Computed values

Calculations on Ba8MgIn2 (Immm) with r²SCAN yield a Ba–Ba nearest-neighbor distance of 3.50 Å, a first-neighbor distance r(Ba–In) of 3.72 Å and a first-neighbor distance r(Ba–Mg) of 3.87 Å.